Simulation summary

When LiMoP2O7 [P21] is calculated with r2SCAN+U, the electrons per atom (filled shells, Mo 4d) is 4.0, the band centre from the valence band top (filled shells, Mo 4d) is -2.64 eV, the electrons per atom (filled shells, P 3p) is 1.1, the band centre from the valence band top (filled shells, P 3p) is -6.73 eV, the electrons per atom (filled shells, O 2p) is 5.0 and the band centre from the valence band top (filled shells, O 2p) is -4.40 eV. When Ba2CaOsN4 [Pmmn] is calculated with r2SCAN, the electrons per atom (filled shells, Ba 5p) is 5.9, the band centre from the valence band top (filled shells, Ba 5p) is -13.30 eV, the electrons per atom (filled shells, Os 5d) is 5.3, the band centre from the valence band top (filled shells, Os 5d) is -5.59 eV, the electrons per atom (filled shells, N 2p) is 4.3 and the band centre from the valence band top (filled shells, N 2p) is -3.75 eV. When Co₂Ni₆Cu₃ intermetallic [R3̄m] is calculated with r2SCAN, the electrons per atom (filled shells, Co 3d) is 7.7, the band centre from the Fermi level (filled shells, Co 3d) is -3.00 eV, the electrons per atom (filled shells, Ni 3d) is 8.8, the band centre from the Fermi level (filled shells, Ni 3d) is -2.14 eV, the electrons per atom (filled shells, Cu 3d) is 9.8 and the band centre from the Fermi level (filled shells, Cu 3d) is -3.05 eV. When Y₂Rh₅ZnB₂ (yttrium rhodium zinc boride) [P4/mbm] is calculated with r2SCAN, the electrons per atom (filled shells, Y 4d) is 2.1, the band centre from the Fermi level (filled shells, Y 4d) is -3.14 eV, the electrons per atom (filled shells, Rh 4d) is 8.3, the band centre from the Fermi level (filled shells, Rh 4d) is -2.80 eV, the electrons per atom (filled shells, Zn 3d) is 10 and the band centre from the Fermi level (filled shells, Zn 3d) is -6.82 eV.